Computed values

Task: estimate the r2SCAN result for an O atom (bonded to 1 In and 2 Ga; 2.62 Å from the defect) at an O vacancy holding two H (charge 0; as two H on metals; the missing O was bonded to 2 In, 1 Ga and 1 Zn; nearest metals In at 2.1 Å, Zn at 2.2 Å, Ga at 2.3 Å, In at 2.6 Å and Zn at 3.0 Å) in amorphous form of InGaZnO4 (remark: such values missed their lab check; a learned potential made the glass).
Answer: quadrupole coupling C_Q of ¹⁷O 6.44 MHz and field-gradient asymmetry η 0.43